Simulation summary

According to transition-state theory on rev-vdW-DF2//r2SCAN+rVV10, the reaction O-H* + AsH3 → O-AsH2* + H2 on SiO₂ (amorphous, dried, strained exposed Si, 1.4 free OH/nm²) (supercell area 1.45 nm², p_gas = 10 Pa) (remark: this method missed its lab check on sticking probabilities; one patch of a glass that a learned potential made; the slab has a lower form; with estimated vibrations) has a log10 of the net rate per site in s⁻¹, ignoring competing reactions (150 °C) of -22.5, a log10 of the net rate per site in s⁻¹, ignoring competing reactions (250 °C) of -17.9, a log10 of the net rate per site in s⁻¹, ignoring competing reactions (350 °C) of -14.8 and a log10 of the net rate per site in s⁻¹, ignoring competing reactions (450 °C) of -12.5.